Calculated properties

Mg4 S1 Se3 (space group Pm-3m), (210) slab
functional: r2SCAN+rVV10
surface energy per unit area: 0.74 J m-2

tricalcium divanadate (space group I4<sub>1</sub>22), (001) slab
functional: DFT-r2SCAN
remark: perhaps lowered by a distortion
surface energy per unit area: 0.85 J m-2

Cd1 Mg1 S2 (space group P4<sub>1</sub>2<sub>1</sub>2), (101) slab
functional: r2SCAN+rVV10
surface energy per unit area: 0.62 J m-2

B2 Si1 W2 (space group Pmmn), (104) slab
functional: DFT-r2SCAN
surface energy per unit area: 1.56 J m-2

Al2 N6 W3 (space group Cmcm), (021) slab
functional: DFT-r2SCAN
remark: perhaps lowered by a distortion
surface energy per unit area: 2.23 J m-2

Au4 N3 Ti4 (space group R-3m), (0001) slab
functional: DFT-r2SCAN
surface energy per unit area: 0.82 J m-2

As32 B1 Ga1 Mg15 Si15 (space group P1), (101) slab
functional: DFT-r2SCAN
remark: may be polar
surface energy per unit area: 0.73 J m-2

TiTcSi (space group Pnma), (001) surface
functional: DFT-r2SCAN
surface energy per unit area: 2.57 J m-2

Ca1 O4 Sr1 (space group C2), (10-1) slab
functional: DFT-r2SCAN
surface energy per unit area: 0.51 J m-2

La1 Mo6 Te8 (space group R-3), (11-20) slab
functional: DFT-r2SCAN
surface energy per unit area: 0.35 J m-2

spinel cadmium aluminum sulfide, (311) slab, alternative termination
functional: r2SCAN+rVV10
remark: perhaps lowered by a distortion
surface energy per unit area: 0.79 J m-2

As3 Cs2 Li3 Se1 W1 (space group Pc), (10-2) slab
functional: DFT-r2SCAN
surface energy per unit area: 0.38 J m-2

Ag9 Mg5 (space group Cm), (010) slab
functional: DFT (LDA)
surface energy per unit area: 1.21 J m-2

ScSn2 (space group P6222), (20-21) surface
functional: DFT-r2SCAN
surface energy per unit area: 0.85 J m-2

Ag1 In1 S4 Se2 Sn2 (space group I4<sub>1</sub>/amd), (110) slab
functional: DFT-r2SCAN
surface energy per unit area: 0.35 J m-2

Tl2C2O4 (space group Pbam), (101) surface
functional: r2SCAN+rVV10
surface energy per unit area: 0.30 J m-2

AlTiO3 (space group P-1), (110) surface
functional: DFT-r2SCAN
surface energy per unit area: 1.58 J m-2

Ba1 N4 Sr1 Ti1 Zr1 (space group P4mm), (001) slab
functional: DFT-r2SCAN
surface energy per unit area: 0.63 J m-2

Bi1 Cs2 In1 S4 (space group P2/c), (121) slab
functional: r2SCAN+rVV10
surface energy per unit area: 0.28 J m-2

Fe8 Ga1 (space group R-3), (01-12) slab
functional: DFT-r2SCAN
surface energy per unit area: 2.39 J m-2

Ba5 Nb2 O11 (space group Cmcm), (111) slab
functional: DFT-r2SCAN
remark: perhaps lowered by a distortion
surface energy per unit area: 0.81 J m-2

Ag8 Al6 F32 Hf1 Rh1 (space group P-1), (201) slab
functional: DFT-r2SCAN
surface energy per unit area: 0.42 J m-2

Ca1 O6 Te1 Zr1 (space group P312), (0001) slab, alternative termination
functional: DFT-r2SCAN
remark: may be polar
surface energy per unit area: 1.83 J m-2

In1 Ir1 P4 Si3 (space group P1), (01-1) slab
functional: DFT-r2SCAN
remark: may be polar
surface energy per unit area: 1.25 J m-2